DFT results

DFT (r2SCAN) run on Ni3PtGa2 [Cmmm] finished: per-atom electron population of the occupied Ni(3d) states = 8.9, mean energy of the filled nickel 3d states measured from the Fermi level = -1.81 eV, per-atom electron population of the occupied Pt(5d) states = 9.0, mean energy of the filled platinum 5d states measured from the Fermi level = -3.83 eV, per-atom electron population of the occupied Ga(4s) states = 1.2, mean energy of the filled gallium 4s states measured from the Fermi level = -7.57 eV
DFT (r2SCAN) run on YMgPtZn [F-43m] finished: per-atom electron population of the occupied Y(4d) states = 2.7, mean energy of the filled yttrium 4d states measured from the Fermi level = -2.36 eV, per-atom electron population of the occupied Pt(5d) states = 9.2, mean energy of the filled platinum 5d states measured from the Fermi level = -3.19 eV, per-atom electron population of the occupied Zn(3d) states = 10, mean energy of the filled zinc 3d states measured from the Fermi level = -7.48 eV
DFT (r2SCAN) run on Ti2RhPd2 [Cmcm] finished: per-atom electron population of the occupied Ti(3d) states = 2.7, mean energy of the filled titanium 3d states measured from the Fermi level = -2.62 eV, per-atom electron population of the occupied Rh(4d) states = 8.3, mean energy of the filled rhodium 4d states measured from the Fermi level = -3.24 eV, per-atom electron population of the occupied Pd(4d) states = 9.2, mean energy of the filled palladium 4d states measured from the Fermi level = -3.73 eV
DFT (r2SCAN) run on Sr2Pt3Zn4In [P-4m2] finished: per-atom electron population of the occupied Pt(5d) states = 9.4, mean energy of the filled platinum 5d states measured from the Fermi level = -3.02 eV, per-atom electron population of the occupied Zn(3d) states = 10, mean energy of the filled zinc 3d states measured from the Fermi level = -7.33 eV, per-atom electron population of the occupied In(5s) states = 1.5, mean energy of the filled indium 5s states measured from the Fermi level = -5.77 eV
DFT (r2SCAN) run on La3Ni4Al2 [C2/m] finished: per-atom electron population of the occupied La(5d) states = 2.3, mean energy of the filled lanthanum 5d states measured from the Fermi level = -2.11 eV, per-atom electron population of the occupied La(4f) states = 0.2, mean energy of the filled lanthanum 4f states measured from the Fermi level = -1.59 eV, per-atom electron population of the occupied Ni(3d) states = 8.9, mean energy of the filled nickel 3d states measured from the Fermi level = -1.90 eV
DFT (r2SCAN) run on BaSiB2Se6 [P1] finished: per-atom electron population of the occupied Ba(5p) states = 6.0, occupied Ba 5p band center relative to the valence band maximum = -12.71 eV, per-atom electron population of the occupied Si(3p) states = 2.3, per-atom electron population of the occupied B(2p) states = 2.3, per-atom electron population of the occupied Se(4p) states = 4.4, occupied Se 4p band center relative to the valence band maximum = -2.51 eV
r2SCAN+U+rVV10 run on TlCrBr2F [P4/mmm] finished: per-atom electron population of the occupied Tl(6s) states = 1.9, mean energy of the filled thallium 6s states measured from the Fermi level = -5.41 eV, per-atom electron population of the occupied Tl(6p) states = 0.7, mean energy of the filled thallium 6p states measured from the Fermi level = -4.45 eV, per-atom electron population of the occupied Cr(3d) states = 4.4, mean energy of the filled chromium 3d states measured from the Fermi level = -2.75 eV
DFT (r2SCAN) run on ZrTi3Ni2 [C2/m] finished: per-atom electron population of the occupied Zr(4d) states = 3.3, mean energy of the filled zirconium 4d states measured from the Fermi level = -2.20 eV, per-atom electron population of the occupied Ti(3d) states = 3.0, mean energy of the filled titanium 3d states measured from the Fermi level = -1.50 eV, per-atom electron population of the occupied Ni(3d) states = 8.8, mean energy of the filled nickel 3d states measured from the Fermi level = -2.49 eV
DFT (r2SCAN) run on Sc3Ag2Al [P4/mmm] finished: per-atom electron population of the occupied Sc(3d) states = 1.9, mean energy of the filled scandium 3d states measured from the Fermi level = -1.76 eV, per-atom electron population of the occupied Ag(4d) states = 9.7, mean energy of the filled silver 4d states measured from the Fermi level = -5.38 eV, per-atom electron population of the occupied Al(3p) states = 2.6, mean energy of the filled aluminum 3p states measured from the Fermi level = -2.42 eV
DFT (r2SCAN) run on Y2MgAg3 [P-3m1] finished: per-atom electron population of the occupied Y(4d) states = 2.3, mean energy of the filled yttrium 4d states measured from the Fermi level = -1.94 eV, per-atom electron population of the occupied Ag(4d) states = 9.8, mean energy of the filled silver 4d states measured from the Fermi level = -5.22 eV
r2SCAN+rVV10 run on FeWTe2 [P3m1] finished: per-atom electron population of the occupied Te(5p) states = 4.2, mean energy of the filled tellurium 5p states measured from the Fermi level = -3.70 eV
DFT (r2SCAN) run on La2Pd6GaSi [Pmmn] finished: per-atom electron population of the occupied Ga(4s) states = 1.2, mean energy of the filled gallium 4s states measured from the Fermi level = -7.01 eV, per-atom electron population of the occupied Ga(4p) states = 2.3, mean energy of the filled gallium 4p states measured from the Fermi level = -2.72 eV, per-atom electron population of the occupied Si(3p) states = 2.9, mean energy of the filled silicon 3p states measured from the Fermi level = -3.54 eV
DFT (r2SCAN) run on SrLaTa2O3N3 [P1] finished: per-atom electron population of the occupied La(5d) states = 1.2, occupied La 5d band center relative to the valence band maximum = -3.38 eV, per-atom electron population of the occupied La(4f) states = 0.2, occupied La 4f band center relative to the valence band maximum = -2.24 eV, per-atom electron population of the occupied Ta(5d) states = 2.5, occupied Ta 5d band center relative to the valence band maximum = -4.12 eV
r2SCAN+rVV10 run on RbAg4Br7 [Immm] finished: per-atom electron population of the occupied Rb(4p) states = 6.0, mean energy of the filled rubidium 4p states measured from the Fermi level = -9.92 eV, per-atom electron population of the occupied Ag(4d) states = 9.8, mean energy of the filled silver 4d states measured from the Fermi level = -3.14 eV, per-atom electron population of the occupied Br(4p) states = 5.5, mean energy of the filled bromine 4p states measured from the Fermi level = -2.41 eV
DFT (r2SCAN) run on ScHf5P6 [C2/m] finished: per-atom electron population of the occupied Sc(3d) states = 1.9, mean energy of the filled scandium 3d states measured from the Fermi level = -3.51 eV, per-atom electron population of the occupied Hf(5d) states = 3.1, per-atom electron population of the occupied P(3p) states = 3.9, mean energy of the filled phosphorus 3p states measured from the Fermi level = -4.38 eV
DFT (r2SCAN) run on La3Rh6Bi5 [Pmmn] finished: per-atom electron population of the occupied Bi(6s) states = 1.6, mean energy of the filled bismuth 6s states measured from the Fermi level = -11.57 eV, per-atom electron population of the occupied Bi(6p) states = 3.2, mean energy of the filled bismuth 6p states measured from the Fermi level = -3.49 eV
DFT (r2SCAN) run on Ca2IrAl3 [R-3m] finished: per-atom electron population of the occupied Ir(5d) states = 8.3, mean energy of the filled iridium 5d states measured from the Fermi level = -2.45 eV, per-atom electron population of the occupied Al(3p) states = 2.6, mean energy of the filled aluminum 3p states measured from the Fermi level = -2.83 eV
r2SCAN+U run on Rb2CuClF3 [Aea2] finished: per-atom electron population of the occupied Rb(4p) states = 6.0, occupied Rb 4p band center relative to the valence band maximum = -8.15 eV, per-atom electron population of the occupied Cu(3d) states = 9.1, occupied Cu 3d band center relative to the valence band maximum = -2.73 eV, per-atom electron population of the occupied Cl(3p) states = 5.7, occupied Cl 3p band center relative to the valence band maximum = -1.17 eV
r2SCAN+rVV10 run on Ba6As2ON [P21/c] finished: per-atom electron population of the occupied O(2p) states = 5.3, mean energy of the filled oxygen 2p states measured from the Fermi level = -4.32 eV, per-atom electron population of the occupied N(2p) states = 4.8, mean energy of the filled nitrogen 2p states measured from the Fermi level = -2.27 eV
DFT (r2SCAN) run on MnAu5Sb [P4/mmm] finished: per-atom electron population of the occupied Mn(3d) states = 5.4, mean energy of the filled manganese 3d states measured from the Fermi level = -3.71 eV, per-atom electron population of the occupied Au(5d) states = 9.7, mean energy of the filled gold 5d states measured from the Fermi level = -4.68 eV, per-atom electron population of the occupied Sb(5s) states = 1.9, mean energy of the filled antimony 5s states measured from the Fermi level = -9.35 eV
DFT (r2SCAN) run on Ti5Ta5Si6 [Amm2] finished: per-atom electron population of the occupied Ti(3d) states = 3.0, mean energy of the filled titanium 3d states measured from the Fermi level = -1.85 eV, per-atom electron population of the occupied Ta(5d) states = 4.1, mean energy of the filled tantalum 5d states measured from the Fermi level = -2.42 eV, per-atom electron population of the occupied Si(3p) states = 3.0, mean energy of the filled silicon 3p states measured from the Fermi level = -3.54 eV
r2SCAN+rVV10 run on C18H12N2NiS2 [P21/c] finished: per-atom electron population of the occupied N(2p) states = 3.3, occupied N 2p band center relative to the valence band maximum = -5.88 eV, per-atom electron population of the occupied H(1s) states = 0.6, occupied H 1s band center relative to the valence band maximum = -7.22 eV, per-atom electron population of the occupied Ni(3d) states = 8.4, occupied Ni 3d band center relative to the valence band maximum = -2.42 eV
DFT (r2SCAN) run on LaYNiIr [Amm2] finished: per-atom electron population of the occupied Ni(3d) states = 8.9, mean energy of the filled nickel 3d states measured from the Fermi level = -1.73 eV, per-atom electron population of the occupied Ir(5d) states = 8.2, mean energy of the filled iridium 5d states measured from the Fermi level = -2.54 eV
DFT (r2SCAN) run on CuMgPuSe3 [P21/m] finished: per-atom electron population of the occupied Cu(3d) states = 9.7, occupied Cu 3d band center relative to the valence band maximum = -2.47 eV, per-atom electron population of the occupied Pu(6d) states = 2.1, per-atom electron population of the occupied Pu(5f) states = 5.3, occupied Pu 5f band center relative to the valence band maximum = -1.19 eV, per-atom electron population of the occupied Se(4p) states = 4.8
DFT (r2SCAN) run on ZnIn2Ga8 [P4/mmm] finished: per-atom electron population of the occupied Ga(4s) states = 1.2, mean energy of the filled gallium 4s states measured from the Fermi level = -5.69 eV, per-atom electron population of the occupied Ga(4p) states = 2.0, mean energy of the filled gallium 4p states measured from the Fermi level = -3.88 eV
r2SCAN+U run on Cs2AcPuO6 [Fm-3m] finished: per-atom electron population of the occupied Pu(6d) states = 1.7, occupied Pu 6d band center relative to the valence band maximum = -2.91 eV, per-atom electron population of the occupied Pu(5f) states = 4.7, occupied Pu 5f band center relative to the valence band maximum = -1.78 eV, per-atom electron population of the occupied O(2p) states = 4.6, occupied O 2p band center relative to the valence band maximum = -1.64 eV
DFT (r2SCAN) run on Ta4Nb5Pd2 [P-1] finished: per-atom electron population of the occupied Ta(5d) states = 4.0, mean energy of the filled tantalum 5d states measured from the Fermi level = -1.99 eV, per-atom electron population of the occupied Nb(4d) states = 4.3, mean energy of the filled niobium 4d states measured from the Fermi level = -1.91 eV, per-atom electron population of the occupied Pd(4d) states = 9.1, mean energy of the filled palladium 4d states measured from the Fermi level = -3.74 eV
r2SCAN+U run on Ni2Mn3Ti(PO4)6 [P1] finished: per-atom electron population of the occupied Ni(3d) states = 8.2, occupied Ni 3d band center relative to the valence band maximum = -3.61 eV, per-atom electron population of the occupied Mn(3d) states = 4.8, occupied Mn 3d band center relative to the valence band maximum = -4.16 eV, per-atom electron population of the occupied Ti(3d) states = 1.9, occupied Ti 3d band center relative to the valence band maximum = -4.93 eV
r2SCAN+rVV10 run on C22H26N4O2S2 [P-1] finished: per-atom electron population of the occupied N(2p) states = 3.6, occupied N 2p band center relative to the valence band maximum = -6.03 eV, per-atom electron population of the occupied S(3p) states = 4.4, occupied S 3p band center relative to the valence band maximum = -1.14 eV
DFT (r2SCAN) run on U2PS [R-3m] finished: per-atom electron population of the occupied U(6d) states = 2.5, per-atom electron population of the occupied U(5f) states = 3.0, mean energy of the filled uranium 5f states measured from the Fermi level = -0.81 eV, per-atom electron population of the occupied P(3p) states = 3.4, mean energy of the filled phosphorus 3p states measured from the Fermi level = -3.11 eV, per-atom electron population of the occupied S(3p) states = 4.2
r2SCAN+U run on ZnV3O(PO4)3 [P2_1/m] finished: per-atom electron population of the occupied O(2p) states = 5.0, occupied O 2p band center relative to the valence band maximum = -5.08 eV
DFT (r2SCAN) run on La5Zn5Ga2 [C2/m] finished: per-atom electron population of the occupied La(5d) states = 2.5, mean energy of the filled lanthanum 5d states measured from the Fermi level = -1.51 eV, per-atom electron population of the occupied La(4f) states = 0.1, mean energy of the filled lanthanum 4f states measured from the Fermi level = -1.04 eV, per-atom electron population of the occupied Zn(3d) states = 9.9, mean energy of the filled zinc 3d states measured from the Fermi level = -7.20 eV